DFT results

V- and N-doped o-ZrO2 (Pca2₁), V on 6.25% of cation sites and N on 3.12% of anion sites, zero pressure, one Zr30V2O62N2 SQS by r2SCAN+rVV10 (remark: not checked against measurements) -> average high-frequency dielectric constant ε_∞ 5.24
polar orthorhombic (Pca21) Hf0.5Zr0.5O2 with Y on 12.5% of the cation sites and F on 6.25% of the anion sites, stress-free, one quasi-random Hf14Zr14Y4O60F4 cell by PBEsol (remark: not checked against measurements) -> average high-frequency dielectric constant ε_∞ 5.05
t-Hf0.5Zr0.5O2:Pr (P42/nmc) with 12.5% Pr on the cation sublattice and 3.12% charge-compensating V_O on the O sublattice, zero pressure, one Hf14Zr14Pr4O62 SQS by HSE06 (remark: not checked against measurements) -> average high-frequency dielectric constant ε_∞ 4.51
(Mg, W) co-doped monoclinic HfO2 (P21/c) with 6.25% Mg and 6.25% W on the cation sites, zero pressure, one Hf28Mg2W2O64 SQS by LDA (remark: not checked against measurements) -> average high-frequency dielectric constant ε_∞ 5.11